Calculations on AsClO4Sr2 (Cmce) with r2SCAN yield a B_0 of 61 GPa. With r2SCAN+U, we obtain for Ni4O9Ta2 (P-3c1) a B_0 of 192 GPa. With r2SCAN, we obtain for N18Si17SnTi36 (P-6m2) a B_0 of 190 GPa. Calculations on Au2Ti6N5 (R-3m) with r2SCAN yield a B_0 of 226 GPa. Calculations on BCaNi4 (P6/mmm) with PBEsol yield a B_0 of 155 GPa. Calculations on MgO7V3 (Pnma) with r2SCAN+U yield a B_0 of 80 GPa. Calculations on Cl6GdLa17O24 (P1) with r2SCAN yield a B_0 of 58 GPa. With r2SCAN, we obtain for AlGaNi3Zn (P4mm) a B_0 of 174 GPa. With r2SCAN, we obtain for CsZr12Bi8N8 (R-3m) a B_0 of 43 GPa. Calculations on AsBa2InTe2 (Pnma) with r2SCAN+rVV10 yield a B_0 of 31 GPa. With r2SCAN, we obtain for GdIn3Ga8ClF35 (P1) a B_0 of 29 GPa. Calculations on ScTiNb2C3N (R3m) with r2SCAN yield a B_0 of 271 GPa. Calculations on L12 AgCu3 (Pm-3m) with r2SCAN yield a B_0 of 142 GPa. With r2SCAN+rVV10, we obtain for F2IY (P-3m1) a B_0 of 65 GPa. Calculations on Ni3IrO6 (R3) with r2SCAN yield a B_0 of 192 GPa. With r2SCAN, we obtain for O6Rh3Sr (Pnma) a B_0 of 179 GPa.